crystal, system, functional, remark, work function φ [eV]
Co2AsTe2, "sheet, two layers, turned 180°, Te over Co", HISS+SOC, doubtful, 5.28
SnZnS2, "2D form, double layer, interlayer rotation 180°, S–S eclipsed across the interface", rVV10, doubtful, 3.41
InSb2Se, 2D form, DFT-LDA, doubtful, 5.46
Ti2PSe2, "2D form, bilayer, 0° twist, Se atop Ti", r2SCAN meta-GGA, -, 5.44
Mn2Ga2Se5, "2D form, bilayer, parallel stacking, Se over Se", DFT-LDA, -, 4.09
InSb2Te4, "2D form, bilayer, 0° twist, Te atop Sb", rev-vdW-DF2, -, 4.83
NiTe, "2D form, bilayer, 0° twist, Te atop Ni", DFT-LDA, -, 4.80
SnAsSe3, "2D form, bilayer, 180° twist, Se above subsurface Se", HSE06+D3(BJ), -, 5.18